Formula	Symmetry	System	Method	Remark	Result
PbMn2I6	C2/m	sheet, 1 layer	MS0	-	conduction band minimum below the vacuum level 3.54 eV
LaAuZn2Si(010) slab	Imm2	12.7 Å thin film	BEEF-vdW	doubtful: it includes the strain energy of another functional's geometry	surface formation energy 1.07 J m⁻²
LiZrPtGa	F-43m	-	PET-OMAD-S+D3(BJ) (machine-learned potential)	without LO-TO splitting	top zone-centre optical mode 404 cm-1
SrPdZnGa2(100) slab	I-4m2	8.7 Å thin film	r2SCAN	-	vacuum work function 3.67 eV
KIrF6(11-20) slab	R-3m	7.6 Å thin film	r2SCAN	-	conduction band minimum below the vacuum level 7.01 eV
Ca2Ni2GaC	Immm	(100) surface, 4.0 Å film	r2SCAN	-	surface formation energy 1.32 J m⁻²
BaZnBiSb(100) slab	I4/mmm	11.3 Å thin film	SG4	doubtful: it includes the strain energy of another functional's geometry	surface formation energy 0.63 J m⁻²
4H-SnS2	-	Zn at the Sn position, site fraction 1/8	MGGAC	-	total spin magnetic moment of the cell 2.008 μB; largest on-site spin moment 0.202 μB
ZrPdGe(010) slab	P21/m	7.9 Å thin film	v2-sregTM	-	vacuum work function 4.36 eV
tetragonal perovskite KNbO3	-	-	AM05	-	calculated largest Eg near the Fermi energy 1.510 eV; calculated energy gap between occupied and unoccupied states 1.510 eV
YAu(100) slab	Cmcm	9.2 Å thin film	r2SCAN	-	surface formation energy 1.18 J m⁻²
Hg2SiS4	I-42m	-	PBEsol	-	polycrystalline shear modulus in the Voigt-Reuss-Hill approximation 14.83 GPa; Young's modulus (Voigt–Reuss–Hill average) 39.01 GPa; elastic stiffness coefficient c11 46.06 GPa; elastic stiffness coefficient c12 24.35 GPa; elastic stiffness coefficient c13 32.13 GPa
ScZrZn2(110) slab	Fm-3m	11.6 Å thin film	PBEsol	-	calculated VBM–CBM gap 0.00 eV
ordered Mg0.375Cd0.25Zn0.375S	Pm	neutral vacancy on the Mg sublattice (site 1 of 3), calculated in a cell of 32 atoms	r2SCAN	-	mean outward relaxation of the nearest neighbours around the defect 0.094 Å; maximum change in position of a host atom 0.287 Å
PtSeTe	C2/m	neutral Se vacancy (site 1 of 2), 36-atom cell, from the pure elements	r2SCAN+D3(BJ)	-	formation energy E_f 1.80 eV
La6GeTe3S2	C2/m	P at the Te position (site 2 of 2), site fraction 1/9	PBEsol	-	substitutional energy 0.29 eV